Formula & Space group & Method & Result \\
\hline
EuAl2Se4 & Cccm & r2SCAN+rVV10 & distance to the next valence band of its spin 0.00 eV; distance to the valence top of the other spin 2.25 eV \\
Ca6Co3ScO12 & C2, No. 5 & r2SCAN+U & distance to the next valence band of its spin 0.00 eV \\
AgCrF7 & Pnma, No. 62 & DFT (r2SCAN) & distance to the next valence band of its spin 0.00 eV \\
MgCd2NpO6 & P21/c & DFT (r2SCAN) & distance to the next valence band of its spin 0.00 eV; distance to the valence top of the other spin 0.30 eV \\
Fr2LiMoI6 & Fm-3m, No. 225 & r2SCAN+U+rVV10 & distance to the next valence band of its spin 0.00 eV \\
Ca2Ag3Cl8 & C2/m, No. 12 & r2SCAN+rVV10 & distance to the next valence band of its spin 0.00 eV \\
Cs2Gd2TeS3 & P3m1 & r2SCAN+rVV10 & distance to the next valence band of its spin 0.01 eV \\
ScZrMoO6 & P42nm, No. 102 & r2SCAN+U & distance to the next valence band of its spin 0.00 eV \\
Zn4MnS5 & P3m1, No. 156 & DFT (r2SCAN) & distance to the next valence band of its spin 0.10 eV \\
Li3Tc2O6 & C2/m & DFT (r2SCAN) & distance to the next valence band of its spin 0.02 eV \\
Ag2As2O7 & C2/c & DFT (r2SCAN) & distance to the next valence band of its spin 0.00 eV \\
Ba2NpMoO6 & I4/m, No. 87 & r2SCAN+U & distance to the next valence band of its spin 0.06 eV \\
Ca2MgFe(CO3)4 & P-1, No. 2 & r2SCAN+U & distance to the next valence band of its spin 1.71 eV; distance to the valence top of the other spin 1.03 eV \\
LiFe3O4 & P-1, No. 2 & r2SCAN+U & distance to the next valence band of its spin 0.45 eV \\
Tl3Cd2VF9 & P-3m1, No. 164 & r2SCAN+U & distance to the next valence band of its spin 0.00 eV \\
Cs2Ag2USe4 & C2/m, No. 12 & r2SCAN+rVV10 & distance to the next valence band of its spin 0.31 eV \\